Computed values

isolated N adatom on Cu(111) / transition-state theory on r2SCAN+rVV10 (remark: this method missed its lab check on barriers) / hop frequency per pathway in the easiest direction at 25 °C: 3.3e+08 s⁻¹ / hop frequency per pathway in the easiest direction at 100 °C: 2.6e+09 s⁻¹ / hop frequency per pathway in the easiest direction at 250 °C: 2.9e+10 s⁻¹ / hop frequency per pathway in the easiest direction at 400 °C: 1.1e+11 s⁻¹